With DFT (LDA), we obtain for AuPt3Ru2V2 (No. 69) (remark: doubtful: it includes the strain energy of another functional's geometry) an energy of mixing from VRuPt2 and VRuAu2 in the P4/mmm structure of 30.37 meV/atom.